DFT results

silicon-rich hydrogenated amorphous silicon nitride (SiN:H) with 13% H (modelled as Si52N56H16), reaction Si-Si + NH3 → Si-NH2 + H-Si of one molecule with one Si-Si bond, at one 2.43 Å bond picked for a low transition state, with the attacked Si bonded to 3 N and 1 Si, and the leaving Si to 1 H, 2 N and 1 Si at angles of 106°, 110° and 117° to the bond, in the product by r2SCAN+rVV10 (remark: the glass is a bond-switching model; other bonds change too) => attacked silicon to leaving silicon distance 3.28 Å, r(Si_attacked–N_molecule) 1.78 Å, interatomic distance between the reacting molecule's N and the migrating H 2.37 Å, interatomic distance between the departing Si and the migrating H 1.48 Å